{"compound": "cesium silver tantalum oxide CsAg₃Ta₁₂O₃₂", "space_group": "#16", "method": "HSE06", "net magnetic moment μ [μB per atom]": 0.00}
{"compound": "Pa5Sc3", "space_group": "P4/mmm", "method": "r2SCAN", "volume [A^3/atom]": 24.8}
{"compound": "SrPdBi2", "space_group": "P4/nmm", "method": "r2SCAN+rVV10", "volumetric mass density [g/cc]": 9.00, "decomposition energy ΔEd (compound minus competing phases) [meV/atom]": 32, "cohesive energy of the solid [eV/atom]": 3.50, "electronic density of states at the Fermi level N(EF) [per eV per atom]": 0.52}
{"compound": "ramsdellite titanium dioxide", "system": "treated as non-magnetic", "method": "r2SCAN+U", "ΔEf [eV/atom]": -3.24, "measured": "TiO2 (phase not stated): formation enthalpy = -944.7 kJ/mol (298 K)"}
{"compound": "BiCuTe2", "space_group": "P3m1", "method": "r2SCAN+rVV10", "incompressibility [GPa]": 56}
{"compound": "cesium copper palladium sulfide CsCuPdS₅", "space_group": "#11", "method": "r2SCAN+rVV10", "average electron effective mass [m_0]": 2.07}
{"compound": "hafnium zirconium nitride HfZr₂N₂", "space_group": "#164", "system": "(0001) surface plane, sites: 2", "method": "RPA, on RPBE's structures", "RPA adsorption energy of CO [eV]": -3.10}
{"compound": "samarium telluride Sm₂Te₅", "space_group": "#63", "method": "r2SCAN+rVV10", "interlayer sliding barrier [meV Å⁻²]": 3.86, "sliding barrier ΔE_slide (larger value if there are two inequivalent gaps) [meV Å⁻²]": 3.86}
{"compound": "CuGaSe2", "space_group": "P-4m2", "method": "r2SCAN+rVV10", "incompressibility [GPa]": 74, "measured": "CuGaSe2 (chalcopyrite, I-42d): bulk modulus = 71 GPa"}
{"compound": "Tm-Ta-Fe compound TmTa₂Fe₉", "space_group": "#166", "method": "r2SCAN", "ΔEf [eV/atom]": -0.07}
{"compound": "OsPS", "space_group": "#14", "method": "HSE06", "calculated VBM–CBM gap [eV]": 1.68}
{"compound": "Ag₂₃TlS₈F₈(01-1)", "space_group": "#1", "method": "r2SCAN", "remark": "perhaps lowered by a distortion", "surface formation energy [J/m²]": 0.31}
{"compound": "vanadium pentoxide (V₂O₅)", "space_group": "#12", "system": "titanium on the vanadium site", "method": "the study of a defect in HSE06 (with r2SCAN+rVV10's lattice and size correction)", "donor level below the CBM (HSE06) [eV]": 1.60, "defect acceptor charge transition level (CTL) relative to EV from the HSE06 hybrid functional [eV]": 1.69, "HSE06 depth of the defect's deepest level from the nearer band edge [eV]": 1.60}
{"compound": "yttrium bismuth indium oxide YBi₁₇In₆O₃₆", "space_group": "#1", "system": "(2-10) surface plane", "method": "r2SCAN", "surface formation energy [J/m²]": 0.36}
{"compound": "Nb3SeI3Br4", "space_group": "P3m1", "method": "r2SCAN", "r2SCAN electronic dielectric constant": 7.57}
{"compound": "In31MoTe16S32", "space_group": "Cm", "method": "r2SCAN+rVV10", "remark": "the magnetic order is undecided", "net magnetic moment μ [μB per atom]": 0.04}